Calculations on Ca4LaSe5 in I4/mmm with vdW-DF yield a density of states N(E) averaged over approximately EF ± 0.2 eV of 0.179 states/eV per atom. Calculations on a (10-10)-oriented trigonal Al1 In1 La2 Pd4 surface in P-3m1 (slab thickness = 3.9 Å) with WC yield a density of states N(E) averaged over approximately EF ± 0.2 eV of 0.778 states/eV per atom. With DFT-PBEsol, we obtain for a (100)-oriented orthorhombic As1 Ru5 Ta2 surface in Pbam (slab thickness = 8.1 Å) a density of states N(E) averaged over approximately EF ± 0.2 eV of 0.854 states/eV per atom. Calculations on the (110) surface of Co5Si in P4/mmm (9.1 Å film) with DFT-HSE06 (remark: doubtful: the cells may be in different spin or electronic states, so their differences needn't come from the stated change) yield a density of states N(E) averaged over approximately EF ± 0.2 eV of 0.235 states/eV per atom, a spin polarisation near the Fermi level of 19.56 % and a highest spin moment of any atom of 2.238 μ_B. With DFT-r2SCAN, we obtain for a (010)-oriented orthorhombic Co2 Ni4 Pt1 surface in Imm2 (slab thickness = 3.5 Å) a density of states N(E) averaged over approximately EF ± 0.2 eV of 0.961 states/eV per atom, a spin polarisation near the Fermi level of -69.16 % and a highest spin moment of any atom of 2.141 μ_B. Calculations on a (110) film of MgAuSb (about 11 Å thick (on the ordered crystal's own axes), with Cd for the outermost Mg) with DFT-PBEsol yield a density of states N(E) averaged over approximately EF ± 0.2 eV of 0.246 states/eV per atom. Calculations on a (110)-oriented tetragonal As1 La2 Te1 surface in P4/mmm (slab thickness = 12.5 Å) with DFT-PBEsol (remark: doubtful) yield a density of states N(E) averaged over approximately EF ± 0.2 eV of 0.381 states/eV per atom. Calculations on the (100) surface of SrMg2Ag4 in I4/mmm (10.7 Å film) with BLYP (remark: doubtful) yield a density of states N(E) averaged over approximately EF ± 0.2 eV of 0.426 states/eV per atom. Calculations on a (101)-oriented tetragonal Ag4 Mg5 Pd1 surface in P4/mmm (slab thickness = 12.7 Å) with DFT-HSE06 yield a density of states N(E) averaged over approximately EF ± 0.2 eV of 0.289 states/eV per atom. Calculations on a (110)-oriented cubic Ga2 Pd1 Ru1 surface in Fm-3m (slab thickness = 10.7 Å) with DFT-HSE06 (remark: doubtful) yield a density of states N(E) averaged over approximately EF ± 0.2 eV of 0.272 states/eV per atom. Calculations on Tc2P3 in C2/m with rVV10 yield a density of states N(E) averaged over approximately EF ± 0.2 eV of 0.298 states/eV per atom. Calculations on the (110) surface of TaAuAg in P4/nmm (4.0 Å film) with r2SCAN+SOC yield a density of states N(E) averaged over approximately EF ± 0.2 eV of 0.574 states/eV per atom. Calculations on a (100)-oriented tetragonal Hf1 Pt1 Sr1 surface in P4/nmm (slab thickness = 7.0 Å) with MS0 yield a density of states N(E) averaged over approximately EF ± 0.2 eV of 1.251 states/eV per atom. Calculations on hexagonal In2 La6 Sb1 in P-62m with DFT-HSE06 yield a density of states N(E) averaged over approximately EF ± 0.2 eV of 0.914 states/eV per atom. With DFT-PBEsol, we obtain for a (110)-oriented orthorhombic In2 Sr1 Y3 surface in Pmc21 (slab thickness = 9.3 Å) a density of states N(E) averaged over approximately EF ± 0.2 eV of 1.044 states/eV per atom. Calculations on a (100)-oriented tetragonal Au1 V8 surface in I4/mmm (slab thickness = 4.4 Å) with DFT-PBEsol yield a density of states N(E) averaged over approximately EF ± 0.2 eV of 1.344 states/eV per atom. With DFT (LDA), we obtain for a (001)-oriented monoclinic Fe2 Ir1 Rh6 surface in C2/m (slab thickness = 12.9 Å) a density of states N(E) averaged over approximately EF ± 0.2 eV of 1.453 states/eV per atom, a spin polarisation near the Fermi level of 10.07 % and a highest spin moment of any atom of 3.002 μ_B. Calculations on a (010)-oriented orthorhombic Ag5 Al1 surface in Cmmm (slab thickness = 18.1 Å) with DFT-r2SCAN (remark: doubtful) yield a density of states N(E) averaged over approximately EF ± 0.2 eV of 0.309 states/eV per atom. Calculations on the (11-20) surface of SrCa3Cu4 in P3m1 (8.3 Å film) with DFT-r2SCAN (remark: doubtful) yield a density of states N(E) averaged over approximately EF ± 0.2 eV of 0.601 states/eV per atom. With optPBE-vdW, we obtain for monoclinic C4 Hf1 Mo1 Nb2 in C2/m a density of states N(E) averaged over approximately EF ± 0.2 eV of 0.430 states/eV per atom. With DFT-r2SCAN, we obtain for a (101)-oriented tetragonal Fe2 Ni2 Pd1 Pt1 surface in P4/mmm (slab thickness = 7.7 Å) a density of states N(E) averaged over approximately EF ± 0.2 eV of 0.802 states/eV per atom, a spin polarisation near the Fermi level of -55.07 % and a highest spin moment of any atom of 3.254 μ_B. Calculations on the (110) surface of Ti3Zn2Ga in P4/mmm (4.0 Å film) with DFT-HSE06 (remark: doubtful: the k-mesh, or the interpolation on it, may be too coarse) yield a density of states N(E) averaged over approximately EF ± 0.2 eV of 0.827 states/eV per atom. With SOGGA, we obtain for monoclinic Ag2 Al1 Co3 in C2/m a density of states N(E) averaged over approximately EF ± 0.2 eV of 0.861 states/eV per atom, a spin polarisation near the Fermi level of -58.11 % and a highest spin moment of any atom of 1.713 μ_B. With DFT-HSE06, we obtain for a (010)-oriented orthorhombic Fe1 Ga3 Mg2 surface in Cmcm (slab thickness = 8.5 Å) a density of states N(E) averaged over approximately EF ± 0.2 eV of 0.375 states/eV per atom. Calculations on a (101)-oriented tetragonal Au4 Rh1 Y5 surface in P4/mmm (slab thickness = 10.3 Å) with vdW-DF (remark: doubtful) yield a density of states N(E) averaged over approximately EF ± 0.2 eV of 0.751 states/eV per atom. With DFT-r2SCAN, we obtain for a (10-10)-oriented C14 Laves phase KAg2 surface (slab thickness = 14.9 Å) a density of states N(E) averaged over approximately EF ± 0.2 eV of 0.299 states/eV per atom. Calculations on a (001) thin film of La5 Mg6 Sr1 (thickness ≈ 8 Å, indexed as {110} in the underlying cubic cell, Lu substituted for the outermost La) with optB88-vdW (remark: doubtful) yield a density of states N(E) averaged over approximately EF ± 0.2 eV of 1.120 states/eV per atom. With AM05, we obtain for HfNi2Cu in I4/mmm a density of states N(E) averaged over approximately EF ± 0.2 eV of 0.398 states/eV per atom and a mean carrier speed at the Fermi energy of 4.622 10⁵ m/s. With DFT-HSE06, we obtain for the (110) surface of NiCu2Al3 in P4/mmm (10.4 Å film) (remark: doubtful) a density of states N(E) averaged over approximately EF ± 0.2 eV of 0.233 states/eV per atom. With DFT-r2SCAN, we obtain for a 2D sheet of tetragonal Se1 V2 in P4/nmm (3-layer) a density of states N(E) averaged over approximately EF ± 0.2 eV of 0.750 states/eV per atom. With WC, we obtain for a (101) thin film of Ba1 Co2 N2 (approximately 8 Å thick, indexed in the unit cell of the ordered structure) a density of states N(E) averaged over approximately EF ± 0.2 eV of 0.501 states/eV per atom. Calculations on a (100)-oriented tetragonal Fe4 Ge2 Lu1 surface in P42/mnm (slab thickness = 7.0 Å) with HSE12 yield a density of states N(E) averaged over approximately EF ± 0.2 eV of 0.219 states/eV per atom, a spin polarisation near the Fermi level of 19.05 % and a highest spin moment of any atom of 3.102 μ_B.